Crystal; System; Functional; Y 5s share of the extra electron's orbital in the relaxed anion [%]; Y 4d share of the extra electron's orbital in the relaxed anion [%]; Share of the extra electron's orbital in the relaxed anion that lies outside the free atoms' occupied shells [%]; Root-mean-square radius of the extra electron's orbital in the relaxed anion [Å]
gaseous Y(NH2)(OiPr)2; name: amidodiisopropoxoyttrium; ωB97M-V//ωB97X-D3(BJ); 44; 17; 36; 2.9
gaseous Y(NH2)(NEtMe)2; name: amidobis(ethylmethylamido)yttrium; ωB97M-V//ωB97X-D3(BJ); 42; 21; 32; 2.9
gaseous Y(OH)(OiPr)2; name: hydroxodiisopropoxoyttrium; ωB97M-V//ωB97X-D3(BJ); 45; 17; 35; 2.9